At the QSGW level, tolovkite (IrSbS) [#198] shows a minimum direct band gap (QSGW) of 2.34 eV.
According to QSGW, B3O2F5 [#4] has a minimum direct band gap (QSGW) of 15.21 eV.
At the QSGW level, Li6TeS2 [#164] shows a minimum direct band gap (QSGW) of 5.17 eV.